DFT results

Q: What does r2SCAN give for monoclinic (P21/c) HfO2 with Al on 12.5% of the cation sites and Mo on 6.25% of the cation sites (stress-free, one quasi-random Hf26Al4Mo2O64 cell) (remark: not checked against measurements)?
A: The relative energy with respect to the ferroelectric Pca2_1 phase is -70.1 meV per formula unit.

Q: What does LDA give for P42/nmc ZrO2 with 3.12% of the anion sites occupied by N and 3.12% by H (no applied stress or strain, modeled with a Zr32O60N2H2 cell) (remark: the same calculation in r2SCAN+rVV10 missed its lab check)?
A: The relative energy with respect to the ferroelectric Pca2_1 phase is 0.6 meV per formula unit.

Q: What does HSE06 on r²SCAN+rVV10 geometries give for tetragonal (P42/nmc) ZrO2 with Mg on 6.25% of the cation sites and Mo on 6.25% of the cation sites (stress-free, one quasi-random Zr28Mg2Mo2O64 cell) (remark: the same calculation in r2SCAN+rVV10 missed its lab check)?
A: The relative energy with respect to the ferroelectric Pca2_1 phase is -5.5 meV per formula unit.

Q: What does HSE06 on r²SCAN+rVV10 geometries give for Sc/P co-substituted HfO2 (monoclinic, P21/c) with cation fractions of 9.38% and 9.38%, respectively (cell and ions relaxed to zero stress, single Hf26Sc3P3O64 SQS cell) (remark: not checked against measurements)?
A: The relative energy with respect to the ferroelectric Pca2_1 phase is -51.3 meV per formula unit.

Q: What does PBEsol give for Ho-doped m-Hf0.5Zr0.5O2 (P21/c), 18.8 cat% Ho, with 4.69% compensating O vacancies (cell and ions relaxed to zero stress, single Hf13Zr13Ho6O61 SQS cell) (remark: not checked against measurements; the polar phase is strongly distorted; a more distorted form of the stress-free polar phase is lower)?
A: The relative energy with respect to the ferroelectric Pca2_1 phase is -21.8 meV per formula unit.

Task: estimate the HSE06 on r²SCAN+rVV10 geometries result for antipolar orthorhombic (Pbca) ZrO2 with Ho on 6.25% of the cation sites and compensating vacancies on 1.56% of the O sites (stress-free, one quasi-random Zr30Ho2O63 cell) (remark: not checked against measurements).
Answer: relative energy with respect to the ferroelectric Pca2_1 phase -2.8 meV per formula unit

Q: What does LDA give for P21/c Hf0.5Zr0.5O2 with N and F substituting for 1.56% and 1.56% of the anions respectively (cell and ions relaxed to zero stress, single Hf16Zr16O62NF SQS cell) (remark: not checked against measurements)?
A: The relative energy with respect to the ferroelectric Pca2_1 phase is -46.6 meV per formula unit.

Q: What does r²SCAN+rVV10 give for yttrium- and hydrogen-doped tetragonal Hf0.5Zr0.5O2 (space group P42/nmc) with Y on 6.25% of the cation sites and H on 3.12% of the anion sites (cell and ions relaxed to zero stress, single Hf15Zr15Y2O62H2 SQS cell) (remark: this method missed its lab check)?
A: The relative energy with respect to the ferroelectric Pca2_1 phase is 40.0 meV per formula unit.

Q: What does LDA give for tetragonal (P42/nmc) ZrO2 co-doped with 6.25 at.% Ge and 6.25 at.% Ce (cation basis) (cell and ions relaxed to zero stress, single Zr28Ge2Ce2O64 SQS cell) (remark: the same calculation in r2SCAN+rVV10 missed its lab check)?
A: The relative energy with respect to the ferroelectric Pca2_1 phase is -75.2 meV per formula unit.

Task: estimate the HSE06 on r²SCAN+rVV10 geometries result for Hf0.5Zr0.5O2 in the monoclinic P21/c phase with cation-site fractions of 6.25% La and 3.12% Ce and a compensating O-site vacancy fraction of 1.56% (cell and ions relaxed to zero stress, single Zr15Hf14La2CeO63 SQS cell) (remark: not checked against measurements).
Answer: relative energy with respect to the ferroelectric Pca2_1 phase -29.9 meV per formula unit

Task: estimate the HSE06 on r²SCAN+rVV10 geometries result for tetragonal (P42/nmc) ZrO2 co-doped with 6.25 at.% Ba and 12.5 at.% Nb (cation basis) (cell and ions relaxed to zero stress, single Zr26Nb4Ba2O64 SQS cell) (remark: the same calculation in r2SCAN+rVV10 missed its lab check; the tetragonal cell is distorted, and is tetragonal only on average).
Answer: relative energy with respect to the ferroelectric Pca2_1 phase -20.5 meV per formula unit

Q: What does r2SCAN give for antipolar orthorhombic (Pbca) Hf0.5Zr0.5O2 where La occupies 6.25% of the cation sites and the O sublattice has 1.56% compensating and 1.56% uncompensated vacancies (cell and ions relaxed to zero stress, single Hf15Zr15La2O62 SQS cell) (remark: not checked against measurements)?
A: The relative energy with respect to the ferroelectric Pca2_1 phase is -4.8 meV per formula unit.